{"formula": "OSG (SiCOH) with two methyl groups per three Si atoms (modeled as Si27C18O45H54)", "case": "reaction Si-CH3 + H2 → Si-H + CH4 of one molecule with one Si-CH3 bond, for one 1.84 Å Si–C bond selected for low transition-state energy, attacked Si coordinated by 3 O and 1 C, leaving C by 3 H and 1 Si, at 110°, 111° and 112° to the breaking bond", "xc": "r2SCAN on r2SCAN+rVV10 geometries", "remark": "not checked against measurements; the glass is a bond-switching model", "energy of the pre-reaction complex relative to the gas-phase molecule and the bare glass [eV]": -0.03}
{"formula": "amorphous hydrogenated silicon carbide (a-SiC:H) containing 42 at.% hydrogen (Si40C44H60 model)", "case": "reaction Si-H + HCl → Si-Cl + H2 of one molecule with one Si-H bond, one 1.49 Å bond chosen for a low-energy saddle point, first coordination shell 1 H + 3 C around the attacked Si and 1 Si around the leaving H", "xc": "PBE0-D3(BJ) on r2SCAN+rVV10 geometries", "remark": "not checked against measurements; the glass is a bond-switching model", "energy of the pre-reaction complex relative to the gas-phase molecule and the bare glass [eV]": -0.20}
{"formula": "non-crystalline SiCN hydrogenated to 39 at.% H (cell formula Si36N22C28H54)", "case": "reaction Si-N + H2O → Si-OH + H-N of one molecule with one Si-N bond, for cleavage of one 1.79 Å bond chosen for its low final-state energy, with attack on Si bound to 4 N and the leaving N bridging 3 Si at 112° and 127° to the cleaved bond", "xc": "rev-vdW-DF2 on r2SCAN+rVV10 geometries", "remark": "not checked against measurements; the glass is a bond-switching model", "energy of the pre-reaction complex relative to the gas-phase molecule and the bare glass [eV]": 1.21}
{"formula": "amorphous SiO2", "case": "reaction Si-O + H2 → Si-H + H-O of one molecule with one Si-O bond, at one 1.63 Å bond picked as typical, with the attacked Si bonded to 4 O, and the leaving O to 2 Si at an angle of 128° to the bond", "xc": "r2SCAN+rVV10", "remark": "not checked against measurements; a learned potential made the glass", "energy of the pre-reaction complex relative to the gas-phase molecule and the bare glass [eV]": -0.13}